First-principles data

With LAK on r²SCAN geometries, we obtain for an H atom (neighbours Ga at 1.63 Å (which has 3 O), Zn at 1.73 Å (2 O); nearest O at 2.49 and 2.73 Å) at an O vacancy holding two H (charge 0; as two H on metals; the missing O was bonded to 1 Ga and 2 Zn; nearest metals Zn at 1.7 Å, Ga at 2.2 Å, Zn at 2.6 Å, Zn at 3.3 Å and Ga at 3.7 Å) in low-density amorphous InGaZnO$_{4}$ (5.53 g/cm³) (remark: such values missed their lab check, which had only other elements; a learned potential made the glass; includes a lasting rearrangement of the glass) a ²H quadrupole coupling constant C_Q of 0.082 MHz and a quadrupole asymmetry parameter η of 0.26.